DFT results

Within r2SCAN meta-GGA, ZrSc₂N₃ (P3̄m1) is found to have an ωp of 4.98 eV, a square root of the mean-square Fermi velocity of 8.27 ×10⁵ m/s, a figure of merit ρ0λ of 16.7 ×10⁻¹⁶ Ω m², a lowest plasma frequency ωp of 3.55 eV, a maximum Drude plasma frequency of 5.56 eV and a product of bulk resistivity and mean free path (ρ0λ) along the optimal axis of 13.6 ×10⁻¹⁶ Ω m².
Within r2SCAN meta-GGA, DyCrB4 (Pbam) is found to have a M_tot (excl. 4f) of 0.00 μB per formula unit.
NpBiSrO₆ (P3̄1c) was studied in r2SCAN meta-GGA, where its E_above_hull equals 114 meV/atom, its E_coh equals 5.27 eV per atom, its density equals 6.98 g/cm3 and its ΔEf with SOC equals -2.422 eV per atom.
Within r2SCAN+rVV10 shifted to the HSE06 gap, Cs2RuBr6 (I4/mmm) is found to have a calculated optical absorption onset relative to Eg of 0.92 eV, an E_onset (direct absorption, α = 10/μm) of 2.77 eV, an α at 589 nm (direct transitions only) of 0.00 per μm and an ideal solar cell efficiency for a 0.5 μm thick absorber with direct absorption only of 8.3 %.
CrCoH (Pmma) was studied in r2SCAN meta-GGA, where its absolute value of the nuclear quadrupole coupling constant of cobalt equals 23.5 MHz, its highest ν_NQR(Co) equals 5.03 MHz, its electric field gradient Vzz at H equals -0.20 ×10²¹ V/m², its H-site field-gradient asymmetry parameter equals 0.93, its absolute value of the nuclear quadrupole coupling constant of hydrogen equals 0.014 MHz and its highest ν_NQR(H) equals 0.014 MHz.
AlTiGe (P4/nmm) was studied in r2SCAN meta-GGA, where its electric field gradient Vzz at Ti equals 1.57 ×10²¹ V/m², its Ti-site field-gradient asymmetry parameter equals 0.00, its absolute value of the nuclear quadrupole coupling constant of titanium equals 9.39 MHz, its highest ν_NQR(Ti) equals 2.01 MHz, its electric field gradient Vzz at Al equals -3.17 ×10²¹ V/m² and its Al-site field-gradient asymmetry parameter equals 0.00.
NpMnLiO₆ (P4₂nm) was studied in r2SCAN meta-GGA, where its net magnetization equals 0.00 μ_B/atom.
C₁₅H₁₆FeO₂ (P2₁) was studied in r2SCAN+rVV10, where its electric field gradient Vzz at Fe equals 12.0 ×10²¹ V/m² and its Fe-site field-gradient asymmetry parameter equals 0.04.
Ag3Sc3ZrS8 (R-3m) was studied in HSE06 hybrid DFT, where its calculated energy gap equals 2.16 eV.
Within r2SCAN meta-GGA, SnIn₂Ni₉ (P4/mmm) is found to have a Ni 3d PDOS at EF (states/eV/Ni atom) of 0.89, an In 5s PDOS at EF (states/eV/In atom) of 0.11, an In 5p PDOS at EF (states/eV/In atom) of 0.16, a Sn 5s PDOS at EF (states/eV/Sn atom) of 0.078 and a Sn 5p PDOS at EF (states/eV/Sn atom) of 0.20.
Tl2SrCr2O8 (R-3m) was studied in r2SCAN meta-GGA, where its incompressibility equals 40 GPa.
Within r2SCAN meta-GGA, NbFe2Ni (P4/mmm) is found to have a real permittivity ε′ at 633 nm of 15 and an imaginary part of the dielectric function at 633 nm of 39.
ZnIr₆Sc₅ (Immm) was studied in r2SCAN meta-GGA, where its ε″ (interband, 0.5 eV) equals 68, its ε″ (interband, 0.75 eV) equals 45, its ε″ (interband, 1 eV) equals 47, its ε″ (interband, 1.25 eV) equals 38, its ε″ (interband, 1.5 eV) equals 26 and its ε″ (interband, 2 eV) equals 14.
Ca12Ni6In (Im-3) was studied in r2SCAN meta-GGA, where its absolute value of the nuclear quadrupole coupling constant of nickel equals 7.46 MHz, its highest ν_NQR(Ni) equals 3.77 MHz and its electric field gradient Vzz at In equals 0.00 ×10²¹ V/m².
MnMgBi₂Se₄Br₂ (C2/m) was studied in r2SCAN+rVV10, where its electron band mass equals 0.40 m₀.
V₄Y₃LaO₁₆ (C222) was studied in r2SCAN+SOC, where its SOC-induced valence-band spin splitting equals 0.00 meV and its energy separation of the spin-split conduction bands equals 0.00 meV.